DFT results

When amorphous SiO2/largely crystalline HfO2 with an oxide layer of 50% Ta and 50% Y is calculated with r2SCAN with HSE06's opening (remark: a learned potential made the glass), the calculated energy gap of the slab is 4.839 eV.